Simulation summary

When rhombohedral ScZn3GaSe6 [R3m, rhombohedral] is calculated with rVV10, the lowest optical phonon at the zone centre (negative if imaginary) is 24.01 cm⁻¹.
When tetragonal PbGe4C [I-4m2, tetragonal] (at 3 GPa) is calculated with HISS, the lowest optical phonon at the zone centre (negative if imaginary) is 37.99 cm⁻¹.
We ran DFT (PBEsol) on orthorhombic RuCu [Amm2, orthorhombic] and found that its lowest optical phonon at the zone centre (negative if imaginary) is 110.0 cm⁻¹, its electron-phonon coupling constant λ is 0.596 and its electrons' mean free path at 300 K is 3.022 nm.
When tetragonal RuWO4 [I41md, tetragonal] is calculated with r2SCAN meta-GGA, the lowest optical phonon at the zone centre (negative if imaginary) is 138.9 cm⁻¹.
When hexagonal TiMo2SiC2 [P63/mmc, hexagonal] is calculated with HSE06 hybrid DFT, the lowest optical phonon at the zone centre (negative if imaginary) is 92.17 cm⁻¹.
When triclinic ICl3 [P-1, triclinic] (at 6 GPa) is calculated with r²SCAN+D3(BJ), the lowest optical phonon at the zone centre (negative if imaginary) is 65.55 cm⁻¹.
We ran HSE06 hybrid DFT on orthorhombic V3B4 [Immm, orthorhombic] (+2% uniaxial strain along [100]) and found that its lowest optical phonon at the zone centre (negative if imaginary) is 230.8 cm⁻¹.
We ran PET-OMAD-S (machine-learned potential) on orthorhombic ordered Hg0.75Mg0.25S0.5Se0.5 [Cmm2, orthorhombic] and found that its lowest optical phonon at the zone centre (negative if imaginary) is 14.47 cm⁻¹.
When rhombohedral ordered Ga0.375Al0.625As0.5Sb0.5 [R3m, rhombohedral] is calculated with DFT (PBEsol), the lowest optical phonon at the zone centre (negative if imaginary) is 26.02 cm⁻¹, the mean lattice thermal conductivity at 300 K is 17.33 W/(m K), the lattice thermal conductivity across the c axis at 300 K is 19.87 W/(m K), the lattice thermal conductivity along the c axis at 300 K is 12.25 W/(m K) and the mean lattice thermal conductivity at 300 K with a single isotope of each element is 17.55 W/(m K).
We ran SevenNet-l3i5 (machine-learned potential) on tetragonal Cs2AuBr [P4/mmm, tetragonal] and found that its lowest optical phonon at the zone centre (negative if imaginary) is 27.60 cm⁻¹.
When monoclinic ordered Ba0.25Sr0.75HgIn [Pm, monoclinic] is calculated with r2SCAN meta-GGA, the lowest optical phonon at the zone centre (negative if imaginary) is 37.79 cm⁻¹.
We ran r2SCAN meta-GGA on CsRbK2Au2Sb2 [Pm] (-0.5% biaxial strain in the (001) plane) and found that its lowest optical phonon at the zone centre (negative if imaginary) is 33.23 cm⁻¹, its mean electronic relative permittivity is 6.577 and its long-wavelength refractive index (mean over directions) is 2.565.
We ran rev-vdW-DF2 on cubic TiRuIrAl [F-43m, cubic] and found that its lowest optical phonon at the zone centre (negative if imaginary) is 211.8 cm⁻¹.
When BeAg2SiTe4 [I-42m] is calculated with r2SCAN meta-GGA, the lowest optical phonon at the zone centre (negative if imaginary) is 44.73 cm⁻¹.
When Cd4HgSeTe4 [R3m] is calculated with r2SCAN meta-GGA, the lowest optical phonon at the zone centre (negative if imaginary) is 18.07 cm⁻¹, the mean lattice thermal conductivity at 300 K is 1.752 W/(m K), the lattice thermal conductivity across the c axis at 300 K is 1.986 W/(m K) and the mean lattice thermal conductivity at 300 K with a single isotope of each element is 1.767 W/(m K).
When tetragonal ordered Sr2.5Ca0.5MgAg2 [I4/mmm, tetragonal] is calculated with r2SCAN meta-GGA, the lowest optical phonon at the zone centre (negative if imaginary) is 38.24 cm⁻¹.
We ran r2SCAN meta-GGA on orthorhombic Hg7S3Te4 [Imm2, orthorhombic] and found that its lowest optical phonon at the zone centre (negative if imaginary) is 12.08 cm⁻¹.
When orthorhombic WMoRhAg [Pmmm, orthorhombic] is calculated with DFT (PBEsol), the lowest optical phonon at the zone centre (negative if imaginary) is 85.26 cm⁻¹.
We ran r2SCAN meta-GGA on LaLuO3 [P-6m2] and found that its lowest optical phonon at the zone centre (negative if imaginary) is 80.51 cm⁻¹, its mean lattice thermal conductivity at 300 K is 11.73 W/(m K), its lattice thermal conductivity across the c axis at 300 K is 9.624 W/(m K), its lattice thermal conductivity along the c axis at 300 K is 15.95 W/(m K) and its mean lattice thermal conductivity at 300 K with a single isotope of each element is 11.74 W/(m K).
We ran DFT (PBEsol) on KAuC2 [P42/mmc] (+1.2% biaxial strain in the (001) plane) and found that its lowest optical phonon at the zone centre (negative if imaginary) is 23.70 cm⁻¹, its mean electronic relative permittivity is 4.181, its long-wavelength refractive index (mean over directions) is 2.045 and its birefringence (extraordinary less ordinary index) is -0.345.
When hexagonal ScHfC2 [P63/mmc, hexagonal] is calculated with MACE-MPA-0 (machine-learned potential), the lowest optical phonon at the zone centre (negative if imaginary) is 76.53 cm⁻¹.
We ran DFT (PBEsol) on SrPdAs [P63/mmc] and found that its lowest optical phonon at the zone centre (negative if imaginary) is 62.64 cm⁻¹.
We ran DFT (PBEsol) on tetragonal MgSc2Cu [P4/mmm, tetragonal] and found that its lowest optical phonon at the zone centre (negative if imaginary) is 135.7 cm⁻¹, its resistivity from phonons at 300 K (in the basal plane) is 44.24 μΩ cm, its resistivity from phonons at 300 K (along c) is 33.12 μΩ cm, its electron-phonon coupling constant λ is 0.420 and its electrons' mean free path at 300 K is 4.389 nm.
We ran DFT (PBEsol) on tetragonal ordered AlAs0.4Sb0.6 [I-4m2, tetragonal] (-2% biaxial strain in the (001) plane) and found that its lowest optical phonon at the zone centre (negative if imaginary) is 50.19 cm⁻¹, its mean lattice thermal conductivity at 300 K is 24.72 W/(m K), its lattice thermal conductivity across the c axis at 300 K is 27.75 W/(m K) and its mean lattice thermal conductivity at 300 K with a single isotope of each element is 25.05 W/(m K).